First-principles data

- interstitial tungsten atom inside an isolated WS2 monolayer (2H polytype) with both in-plane lattice constants reduced by 2%: dielectric-dependent range-separated hybrid r²SCAN (remark: the same atoms are lower as another defect; such values missed their lab check) (1+/0) donor level above the valence band 0.58 eV, donor ionization energy (1+/0) 2.54 eV, (+1/0) charge transition level relative to the vacuum level -5.78 eV, acceptor ionization energy (0/1-) 2.84 eV, (0/1-) acceptor level below the conduction band 0.28 eV, (0/-1) charge transition level relative to the vacuum level -3.52 eV
- C_S in free-standing monolayer 1T-ZrS2: rev-vdW-DF2 (remark: one charge is never the lowest in HSE06 (negative U); such values missed their lab check) (2+/1+) double donor level above the valence band 0.38 eV, (2+/1+) double donor level below the conduction band 0.76 eV, (+2/+1) charge transition level relative to the vacuum level -6.22 eV, (1-/2-) double acceptor level above the valence band 0.51 eV, (1-/2-) double acceptor level below the conduction band 0.63 eV, (-1/-2) charge transition level relative to the vacuum level -6.08 eV
- hafnium dioxide (HfO2) (Pca2_1, no. 29), O-O pair (O_i–O_i), lowest-energy configuration for each charge state: DFT (r2SCAN) (remark: not checked against measurements) (2+/0) transition level above the valence band 0.19 eV, dε(+2/0)/dP, referenced to the VBM -15 meV/GPa, pressure derivative of the (+2/0) level depth below the conduction-band minimum 26 meV/GPa
- c-indium sesquioxide, substitutional P on the O site (PO), total spin moment of 1 μB in the +2 charge state and 0 μB in the +1 charge state: DD-r²SCAN (remark: it has rearranged away from the named sites; one charge is never the lowest (negative U)) (2+/1+) double donor level above the valence band 2.05 eV, (2+/1+) double donor level below the conduction band 1.47 eV
- zinc-blende indium(III) phosphide (F-43m, no. 216), substitutional O on the P site (OP), lowest-energy configuration for each charge state: DFT (r2SCAN) (1+/0) donor level above the valence band 0.86 eV, dε(+1/0)/dP, referenced to the VBM 4 meV/GPa, pressure derivative of the (+1/0) level depth below the conduction-band minimum 81 meV/GPa
- beta-silicon nitride, substitutional H on the N site (HN), substitutional on Wyckoff letter c (multiplicity 2), silicon coordination number 3, mean neighbour distance 1.73 Å: hybrid DFT (HSE06) (remark: the host's gap may be too narrow) (2+/0) transition level above the valence band 2.03 eV, (2+/0) transition level below the conduction band 3.73 eV, (0/2-) transition level above the valence band 4.37 eV, (0/2-) transition level below the conduction band 1.40 eV
- substitutional Au on the Te site in freestanding 2H-MoTe2 monolayer: r²SCAN+rVV10 (remark: such values missed their lab check) (1+/0) donor level above the valence band 0.29 eV, donor ionization energy (1+/0) 0.88 eV, (+1/0) charge transition level relative to the vacuum level -4.78 eV, acceptor ionization energy (0/1-) 0.92 eV, (0/1-) acceptor level below the conduction band 0.25 eV, (0/-1) charge transition level relative to the vacuum level -4.16 eV
- disilicon dinitride oxide (Si2ON2) (Cmc2_1, no. 36), substitutional K on the Si site (KSi): hybrid DFT (HSE06) (remark: the host's gap may be too narrow) (2-/3-) triple acceptor level above the valence band 3.54 eV, (2-/3-) triple acceptor level below the conduction band 3.05 eV
- ferroelectric LN (R3c, no. 161), substitutional Na on the Nb site (NaNb): r²SCAN with HSE06 band edges (remark: the host's gap is unsure; the carriers probably lie mostly on the host's atoms) (1+/0) donor level above the valence band 1.71 eV, donor ionization energy (1+/0) 3.32 eV, (0/4-) transition level above the valence band 1.88 eV, (0/4-) transition level below the conduction band 3.15 eV
- O interstitial in amorphous InGaZnO4 (cooling rate 270 K/ps), at a site where it rests at charge 0 as a peroxide ion, with O bonded to In at 2.18 Å, In at 2.21 Å, and O bonded to In at 2.11 Å: hybrid DFT (HSE06) (remark: a learned potential made the glass; not checked against measurements, and a related check on crystals missed; one site in one model) (0/2-) transition level above the valence band 1.75 eV
- 4H-silicon carbide (P6_3mc, no. 186), substitutional Na on the Si site (NaSi), substitutional site 2a, coordination number 4 with C ligands, mean bond length at the site 1.88 Å: hybrid DFT (HSE06) (remark: the host's gap may be too narrow) (2-/3-) triple acceptor level above the valence band 2.17 eV, (2-/3-) triple acceptor level below the conduction band 0.97 eV
- α-stannous oxide (P4/nmm, no. 129), Au interstitial (Au_i): DD-RSH-CAM + a hydrogenic model with r²SCAN's band mass (remark: an unsure finite-size correction; a lower state may be missing; spin-orbit coupling matters here, and is left out; less sure for a partly filled d or f shell; the host's gap may be too wide; this method missed its lab check) (1+/0) donor level above the valence band 0.49 eV, donor ionization energy (1+/0) 0.01 eV
- alpha-quartz SiO2 (P3221), Cd on Si's site, net spin 1 μB at charge +1 and 0 μB at charge 0: hybrid DFT (HSE06) (remark: it has rearranged away from the named sites; the same atoms are lower as another defect) (1+/0) donor level above the valence band 1.38 eV, donor ionization energy (1+/0) 6.44 eV
- zinc-blende SiGe (F-43m), Cd on Si's site, an ordered alloy, net spin 1 μB at charge -1 and 0 μB at charge -2: DD-r²SCAN (1-/2-) double acceptor level above the valence band 0.55 eV, (1-/2-) double acceptor level below the conduction band 0.55 eV
- interstitial O in amorphous Ga2O3, at a site where it rests at charge 0 as a peroxide ion, with O bonded to Ga at 1.95 Å, Ga at 1.97 Å, and O bonded to Ga at 1.91 Å, Ga at 2.03 Å: hybrid DFT (HSE06) (remark: a learned potential made the glass; not checked against measurements, and a related check on crystals missed; one site in one model) (0/2-) transition level above the valence band 1.98 eV
- wurtzite GaN (P63mc), Hg on Ga's site, in its lowest form at each charge: DD-r²SCAN (remark: not checked against measurements) (1+/0) donor level above the valence band 0.46 eV, dε(+1/0)/dP, referenced to the VBM -4 meV/GPa, pressure derivative of the (+1/0) level depth below the conduction-band minimum 42 meV/GPa
- zircon-type hafnium orthosilicate, substitutional Mo on the Si site (MoSi): DD-RSH-CAM (remark: less sure for a partly filled d or f shell; the carriers may be the host's own; a charge may not be stable) (3-/4-) transition level above the valence band 7.89 eV, (3-/4-) transition level below the conduction band 0.97 eV
- tetragonal barium titanium oxide, substitutional B on the O site (BO), Wyckoff 1b site, 2-fold coordinated by Ti, mean neighbour distance 2.05 Å: r²SCAN with HSE06 band edges (remark: the perfect host is probably unstable at 0 K; not converged with the cell's size; a charge may not be stable; the host's gap is unsure) (2-/3-) triple acceptor level above the valence band 3.29 eV, (2-/3-) triple acceptor level below the conduction band 0.01 eV
- wurtzite zinc(II) oxide, substitutional Ni on the Zn site (NiZn), lowest-energy configuration for each charge state: DFT (r2SCAN) (remark: not checked against measurements) (1+/0) donor level above the valence band 0.56 eV, dε(+1/0)/dP, referenced to the VBM -5 meV/GPa, pressure derivative of the (+1/0) level depth below the conduction-band minimum 16 meV/GPa [expt.: ZnO (P63mc): defect level below the conduction band 0.036 eV (single crystal, for Ni, donor, Ni 7.0e17 cm-3, Hall effect vs temperature)]
- diamond cubic Si (Fd-3m), interstitial As, net spin 1 μB at charge 0 and 0 μB at charge -1: hybrid DFT (HSE06) acceptor ionization energy (0/1-) 0.80 eV, (0/1-) acceptor level below the conduction band 0.34 eV
- 2H-molybdenum(IV) sulfide (P6_3/mmc, no. 194), substitutional Nb on the Mo site (NbMo): hybrid DFT (HSE06) (remark: may be too deep; less sure for a partly filled d or f shell; this method missed its lab check) acceptor ionization energy (0/1-) 0.12 eV, (0/1-) acceptor level below the conduction band 1.32 eV
- beta-molybdenum disilicide (P6_222, no. 180), O interstitial (O_i): r²SCAN with HSE06 band edges (remark: an unsure finite-size correction; a lower state may be missing; a charge may not be stable; this method missed its lab check) (0/2-) transition level above the valence band 0.46 eV, (0/2-) transition level below the conduction band 0.08 eV
- HZO (HfZrO4) (P-1, no. 2), substitutional S on the O site (SO), ordered alloy, Wyckoff position 2i with 1 Hf, 2 Zr and 1 O neighbors at an average distance of 2.20 Å: hybrid DFT (HSE06) (remark: the host's gap may be too narrow) (4+/2+) transition level above the valence band 1.57 eV, (4+/2+) transition level below the conduction band 3.88 eV, (2+/0) transition level above the valence band 2.11 eV, (2+/0) transition level below the conduction band 3.34 eV
- 2H-tungsten diselenide, substitutional B on the W site (BW): r²SCAN+rVV10 with HSE06 band edges (remark: this method missed its lab check) acceptor ionization energy (0/1-) 0.62 eV, (0/1-) acceptor level below the conduction band 0.88 eV, (1-/2-) double acceptor level above the valence band 1.07 eV, (1-/2-) double acceptor level below the conduction band 0.44 eV